First-principles data

- CoAl3 in P6_3/mmc, hexagonal, (20-21) surface, no spin: r2SCAN work function Φ 4.1 eV